Crystal  Symmetry  System  Functional  Remark  Result
wurtzite GaN  -  Ga vacancy next to a Be-on-Ga substitution (V_Ga–Be_Ga), charge -2, spin 1, about C1 symmetry, nucleus: N with 3 Ga at 1.92 to 1.93 Å, 3.63 Å from the atom with the most spin  PBEsol on HSE06 geometries  -  ¹⁴N Fermi contact hyperfine constant 11.7 MHz; dipolar hyperfine coupling T of ¹⁴N (A∥ = A_iso + 2T) 14.1 MHz; ¹⁴N nuclear quadrupole coupling constant 2.19 MHz; atomic spin population (Voronoi partitioning) 0.621 electrons
pristine β-Si3N4(0001)  -  surface Si atom (bonded to 3 N, and to O of the adsorbate; 0.3 Å below the adsorbate-free surface's top heavy atom; one of 3 alike) beside intact adsorbed W(CO)6, 0.67 nm⁻² coverage  r2SCAN ΔSCF on r2SCAN+rVV10 geometries  its lab check passed, but had no case like this; the surface is metastable, as it has a lower form  BE(Si 2p3/2) relative to E_vac of the surface prior to adsorption (single-line experimental calibration) 107.46 eV; Si 2p3/2 binding energy shift relative to the substrate peak 0.65 eV; initial-state part of BE(Si 2p3/2) − BE(substrate Si 2p3/2) 0.61 eV; ΔBE_final(Si 2p3/2) vs. substrate peak 0.04 eV
uncovered (0001) face of ruthenium  -  band of the twist of CH2 bonded to C and three Ru (one mode per cell) at the reacting site after the step ZnEt2 → ZnEt* + Et*, 1.0 nm² per periodic cell  r2SCAN+rVV10  such values missed their lab check in r2SCAN+rVV10; the product may have lower forms  harmonic frequency 1355 cm^-1; harmonic frequency with H replaced by D 1002 cm^-1
amorphous indium-gallium oxide (3:1 In:Ga)  -  O atom (bonded to 4 In at 2.12 to 2.25 Å), quenched sample no. 8, free of defects  LAK on r2SCAN geometries  such values missed their lab check; a learned potential made the glass  ¹⁷O quadrupolar coupling constant C_Q 2.95 MHz
OH-terminated 4H-SiC(0001) (one OH per surface Si atom)  -  band of the Si-O stretch of OH bonded to Si (mixed with the bend of OH bonded to Si; motion of the slab's own bonds; 9 modes per cell) at the reacting site after the step O-H* + HfCl4 → O-HfCl3* + HCl, 1.0 nm² per periodic cell  r2SCAN+rVV10  not checked against measurements; an idealized termination; the product may have lower forms  out-of-plane IR intensity per cell 100 km/mol
amorphous phase of In-Ga-Zn-O with 3:1:2 cation stoichiometry  -  nearest metal to an H on metal at interstitial H (charge -1)  r2SCAN ΔSCF  not checked against measurements; a learned potential made the glass; without the cell's charged background, about 0.2 eV higher per unit of positive charge; some sites aren't minima in HSE06; some sites include a lasting rearrangement of the glass; most sites probably have a lower form  mean shift in Ga 2p core-electron binding energy (ΔCEBE) across 5 sites where the atom is gallium, measured from that element's average in the defect-free film -0.04 eV; minimum Ga 2p core-level binding-energy shift over 5 Ga sites (relative to the Ga mean in the defect-free film) -0.31 eV; Ga 2p binding energy minus its mean over Ga atoms in the defect-free film, highest of 5 sites where the atom in question is Ga 0.20 eV; mean shift in Zn 2p core-electron binding energy (ΔCEBE) across 13 sites where the atom is zinc, measured from that element's average in the defect-free film 0.05 eV; minimum Zn 2p core-level binding-energy shift over 13 Zn sites (relative to the Zn mean in the defect-free film) -0.36 eV; Zn 2p binding energy minus its mean over Zn atoms in the defect-free film, highest of 13 sites where the atom in question is Zn 0.53 eV
alpha-Al2O3  R-3c  Si-on-Al substitution next to a Hf-on-Al substitution (Si_Al–Hf_Al), ground-state configuration in each charge state  DFT-HSE06  not checked against measurements  Ω_rel for q = -2 with EF at the valence-band maximum 26.4 Å3; V_rel (q = -2, EF = CBM) 10.0 Å3; slope of defect formation energy vs. (001) biaxial tensile strain, charge state -2, Fermi level at VBM -1062 meV/%; strain derivative of the defect formation energy under uniaxial tension along [100], charge state -2, Fermi level at the VBM -372 meV/%
α-cristobalite SiO2(101) surface with 4.9 single silanol groups per nm²  -  band of the antisymmetric C-H stretch of CH3 bonded to C (8 modes per cell) at the reacting site after the step O-SiMe3* + [AlMe2(OiPr)]2 → O-Al2Me3(OiPr)2* + SiMe4 (earlier: SiMe3(NMe2) binds at O-H and loses NMe2 as HNMe2), 1.6 nm² per periodic cell  DFT-PBEsol  not checked against measurements; the product may have lower forms  out-of-plane IR intensity per cell 15 km/mol
the reaction Ta(CH3O)4(NH)* → Ta(CH3OH)(CH3O)3N* on N-terminated ε-TaN(10-11)  -  -  harmonic transition-state theory on optB88-vdW//rev-vdW-DF2  the same calculation in rev-vdW-DF2 missed its lab check on barriers  lg(k_fwd/s⁻¹) at 200 °C 1.4; lg(k_fwd/s⁻¹) at 300 °C 3.6; lg(k_fwd/s⁻¹) at 400 °C 5.2; log10 kb(300 °C) in s⁻¹, backward reaction 7.4
gas-phase dissociative ionization e⁻ + Pt(MeCp)HMe2 → Pt(MeCp)HMe + CH3⁺ + 2 e⁻  -  -  r2SCAN-D4//ωB97X-D3(BJ)  not checked against measurements  thermochemical threshold Eth(0 K) 12.30 eV
polar orthorhombic Hf0.5Zr0.5O2 (space group 29) with cation-site Lu at 6.25% and compensating O vacancies on 1.56% of the O sublattice  -  on a (001) polar-phase template at 0% epitaxial strain, in its own energetically favored orientation, one Hf15Zr15Lu2O63 quasirandom configuration  DFT-PBEsol  not checked against measurements  energy referenced to the polar Pca21 film 0.0 meV per formula unit
decomposition of surface-bound SiH3CH3 to surface-bound SiH2CH3 and H on Si-terminated CoSi2(111) bearing a Cp precoverage of 4.0 per nm²  -  slab cell with a surface area of 1.49 nm²  harmonic transition-state theory on rev-vdW-DF2  this method missed its lab check on clean surfaces' barriers; the layer has a lower arrangement that the search missed; the barrier may be too high, as the path starts above the reactants' lowest state; the saddle is mainly another motion than the bond's breaking  lg(k_fwd/s⁻¹) at 200 °C -2.1; lg(k_fwd/s⁻¹) at 300 °C 0.2; lg(k_fwd/s⁻¹) at 400 °C 1.8; log10 γ (reaction probability per gas-phase collision with the surface, no blocking by the layer, 300 °C) -12.3
reaction Hf(MeCp)N* → HfN* + (MeCp)* on Hf/N-terminated HfN(100)  -  -  optB88-vdW//rev-vdW-DF2  this method puts whole depositions too far uphill  energy of reaction with all species adsorbed separately 0.53 eV
Al(Me-amd)I2 adsorbed on Al/Cu-terminated θ-CuAl2(101)  -  Me-amd: N,N'-dimethylacetamidinate  RPBE//rev-vdW-DF2  the same calculation in rev-vdW-DF2 missed its lab check  adsorption energy (negative values indicate binding) -0.08 eV; formation energy (reference states: Al(s), CH4(g), NH3(g), HI(g), H2(g)) 2.14 eV
tetragonal SrTiO3(001) with TiO2 termination, initially bare, after exchange of 0.8 O/nm², each for 2 Cl  -  1.21 nm² slab cell  RPBE//r2SCAN+rVV10  -  vacuum-level shift ΔE_vac from the unmodified surface, with the slab-interior potential as reference 0.81 eV
N_O near the Al2O3/GaN(0001) interface  -  a-Al2O3/GaN(0001) (Ga face) interface 1, site in the a-Al2O3 0.8 Å from the interface, 2 Al + 1 Ga neighbours  DFT-HSE06  one site in one model; shallow levels aren't counted  energetically favoured charge state with EF at the top of the GaN valence band 1 e; charge state with the lowest formation energy for EF at the CBM of GaN -1 e
gaseous SnH2(NHMe2)  -  name: (dimethylamine)dihydridotin  binary-encounter-Bethe (BEB) theory on G0W0 levels//ωB97X-D3(BJ)  not checked against measurements  electron-impact TICS at 8 eV 0.177 Å²; electron-impact TICS at 10 eV 1.11 Å²; electron-impact TICS at 12 eV 2.40 Å²; electron-impact TICS at 15 eV 4.19 Å²; electron-impact TICS at 20 eV 7.46 Å²; electron-impact TICS at 30 eV 11.6 Å²
gaseous Sc(OEt)3  -  name: triethoxoscandium  G0W0@ωB97X-D3(BJ)//ωB97X-D3(BJ)  not checked against measurements  ionization energy of occupied level 7, counted from the highest, degenerate levels grouped 15.2 eV; ionization energy of occupied level 8, counted from the highest, degenerate levels grouped 15.5 eV; ionization energy of occupied level 9, counted from the highest, degenerate levels grouped 15.8 eV; ionization energy of occupied level 10, counted from the highest, degenerate levels grouped 19.8 eV; ionization energy of occupied level 11, counted from the highest, degenerate levels grouped 20.0 eV; ionization energy of occupied level 12, counted from the highest, degenerate levels grouped 23.5 eV
CH3CCHC(CH2)O* → CH2CCHC(CH2)O* + H* on Al/Cu-terminated η2-CuAl(001) (axes b < c < a)  -  -  harmonic transition-state theory on optB88-vdW//rev-vdW-DF2  the same calculation in rev-vdW-DF2 missed its lab check on barriers  lg(k_fwd/s⁻¹) at 200 °C -2.0; lg(k_fwd/s⁻¹) at 300 °C 0.4; lg(k_fwd/s⁻¹) at 400 °C 2.2; log10 of the reverse rate constant in s⁻¹ at 300 °C, per site at unit coverages 3.0
argutite (GeO2)  -  O vacancy next to an Al-on-Ge substitution (V_O–Al_Ge), charge 0, spin 1/2, about C2v symmetry, nucleus: O with 3 Ge at 1.88 to 1.91 Å, 3.28 Å from the atom with the most spin, mean of 4 alike  PBEsol on HSE06 geometries  this charge is never the stable one  ¹⁷O hyperfine coupling (Axx + Ayy + Azz)/3 -7.71 MHz; ¹⁷O dipolar hyperfine coupling T (A∥ = a_iso + 2T) -1.45 MHz; nuclear quadrupole coupling constant of ¹⁷O 7.69 MHz; atomic spin population (Voronoi partitioning) 0.009 electrons
bond scission step RhF4* → RhF3* + F* on the Al/Rh-terminated (110) facet of RhAl at an initial coverage of 7.9 C* per nm²  -  slab cell with a surface area of 1.01 nm²  harmonic transition-state theory on optB88-vdW//rev-vdW-DF2  the same calculation in rev-vdW-DF2 missed its lab check on clean surfaces' barriers; the surface itself rearranges; a bond is so stretched that an adsorbate may be little more than its pieces; the layer rearranges into a lower form than its reference; an adsorbed state may be short-lived; the layer rearranges into a higher form than its reference, and a lower one may exist; the layer has a lower arrangement that the search missed; counts from the reactant's rearranged layer; may include a further rebuilding of the surface; the layer is metastable; no saddle was found on the path; further bonds break past the saddle  log10 of the reverse rate constant in s⁻¹ at 300 °C, per site at unit coverages -5.8
HF2⁻-mediated Si–O bond scission in the SiO2 model cluster SiF3-OSiH3 in water  -  1 further explicit water, etchant at 1 mol/L, associative path  LC-ωPBE-D3(BJ)/SMD//B3LYP-D4  this method missed its lab check; the change with temperature is unreliable; with so few waters the barrier may be far off  lg(k/s⁻¹) per bond from Eyring theory at 80 °C and c(etchant) = 1 mol/L 6.8
reaction Ni(iPr-dad)2* → Ni(CH3CH(CH3)NCHCHNC(CH3)CH3)(iPr-dad)* + H* on Ni/Si-terminated NiSi(111) precovered with 1.3 N(CH3)2 per nm²  -  1.54 nm² cell, iPr-dad: 1,4-diisopropyl-1,4-diazabutadiene  rev-vdW-DF2  this method missed its lab check on clean surfaces' barriers  transition-state energy relative to the adsorbed reactant 0.88 eV; ΔETS relative to the clean surface (gas-phase reference for both) 0.52 eV
amorphous indium-gallium oxide (1:5 In:Ga)  -  Ga atom (with a share of the trapped electrons; neighbours O at 1.88, 1.97 and 1.99 Å; nearest metal Ga at 2.63 Å; 1.53 Å from the defect) at an O vacancy (charge 0; the missing O was bonded to 3 Ga; nearest metals Ga at 1.5 Å, Ga at 1.7 Å, Ga at 1.9 Å, Ga at 3.6 Å and Ga at 3.6 Å)  DFT-r2SCAN  a learned potential made the glass  change in s-orbital occupation in the atomic sphere relative to the same atom in the defect-free structure 0.13
superlattice of alternating (111) layers of perovskite BaTiO3 and BaSnO3  -  layers alternately 2 and 2 cation planes thick, unstressed cell, SG R-3m  DD-PBE0 on r2SCAN+rVV10 geometries  not checked against measurements; its symmetry isn't settled  calculated energy band gap 4.15 eV
threefold-coordinated C atom (Si_3≡C•) near the interface of SiO2 on polar 4H-SiC faces  -  0.8 Å into the 4H-SiC from interface 2, the C face, (000-1), of 4H-SiC against SiO2, total charge -1, reaction: C-H + H in a bond of the channel → bare C + H2  HISS + transition-state theory with a kT/h prefactor  one path at one site in one model; the bonds that change differ from those named; more than one step, with one saddle converged; only one step of a longer route, starting from an intermediate; the bond breaks after this top; the same calculation in HSE06 missed its lab check  log10 of the ZPE-corrected forward rate constant in s⁻¹ at 125 °C -35.4; log10 of the ZPE-corrected forward rate constant in s⁻¹ at 400 °C -15.4; log10 k_−1 (k_−1 in s⁻¹, reverse step, ZPE-corrected) at 125 °C -18.4; log10 k_−1 (k_−1 in s⁻¹, reverse step, ZPE-corrected) at 400 °C -5.4
amorphous indium-gallium oxide (1:2 In:Ga)  -  O atom (bonded to 3 Ga; 3.12 Å from the defect) at interstitial H (charge -1; as H on metal; nearest metals Ga at 1.6 Å, Ga at 2.2 Å, Ga at 2.6 Å, In at 2.8 Å and Ga at 3.1 Å)  DFT-r2SCAN  not checked against measurements; a learned potential made the glass; usually not the lowest form at this charge; without the cell's charged background, about 0.2 eV higher per unit of positive charge; with the core hole its sign may differ  ΔEB(O 1s, initial state) with respect to the pristine-film O average 0.25 eV; O 1s binding energy shift without final-state effects, relative to the same atom in the absence of the defect 0.03 eV
amorphous indium-zinc oxide (1:3 In:Zn)  -  O atom (bonded to 1 In and 3 Zn; 3.32 Å from the defect) at interstitial H (charge +1; as a hydroxyl; nearest metals Zn at 2.3 Å, Zn at 2.4 Å, In at 2.7 Å, Zn at 2.9 Å and Zn at 3.2 Å)  DFT-r2SCAN  not checked against measurements; a learned potential made the glass; includes a lasting rearrangement of the glass; without the cell's charged background, about 0.2 eV higher per unit of positive charge; with the core hole its sign may differ  ΔEB(O 1s, initial state) with respect to the pristine-film O average 0.13 eV; O 1s binding energy shift without final-state effects, relative to the same atom in the absence of the defect 0.02 eV
V_Ga near the interface of SiO2 with the (1-100) face of GaN  -  in GaN, 3.4 Å from interface 2, bonded to 4 N atoms  DFT-r2SCAN  one site in one model; the same calculation in HSE06 missed its lab check  disproportionation energy U_eff for 2 D^q → D^(q+1) + D^(q−1), q = -1 0.40 eV; disproportionation energy U_eff for 2 D^q → D^(q+1) + D^(q−1), q = -2 0.56 eV
amorphous Ga-Zn oxide (Ga:Zn = 1:5)  -  Zn atom (bonded to 3 O and 1 H; to 4 O without the defect; 1.90 Å from the defect) at an O vacancy holding one H (charge +1; as H on metal; the missing O was bonded to 1 Ga and 3 Zn; nearest metals Zn at 1.7 Å, Zn at 2.1 Å, Zn at 2.2 Å, Ga at 3.0 Å and Zn at 3.4 Å)  DFT-r2SCAN  not checked against measurements; a learned potential made the glass; without the cell's charged background, about 0.2 eV higher per unit of positive charge; with the core hole its sign may differ  ΔEB(Zn 1s, initial state) with respect to the pristine-film Zn average 0.46 eV; Zn 1s binding energy shift without final-state effects, relative to the same atom in the absence of the defect 0.69 eV
AlN, layered hexagonal, buckling suppressed by constraint, cation-site dopants Sr (12.5%) and Ge (12.5%)  -  unstressed, disorder represented by a single Al36Sr6Ge6N48 quasirandom cell  r2SCAN+rVV10  not checked against measurements  unit-cell parameter a 3.412 Å; unit-cell parameter c 4.353 Å
O interstitial near the amorphous Al2O3/monolayer MoS2 interface  -  in a-Al2O3 2.1 Å from interface 1, nearest neighbours 1 Al + 1 O when q = +2, 2 Al + 1 H when q = -2  HISS  one site in one model; the defect moves or rebonds away from this site; its depth differs with its charge; the same calculation in HSE06 missed its lab check  disproportionation energy U_eff for 2 D^q → D^(q+1) + D^(q−1), q = 0 2.00 eV